According to LDA (VWN), hexagonal titanium(II) selenide (TiSe) (space group P63/mmc, #194) (+1% uniaxial strain along [0001]) has a density of states within about 0.2 eV of the Fermi level of 0.545 states/eV per atom and a mean Fermi velocity of 2.477 10⁵ m/s.

According to r²SCAN, trigonal MgLaAgP2 (space group P3m1, #156) has a calculated smallest direct gap of 1.715 eV.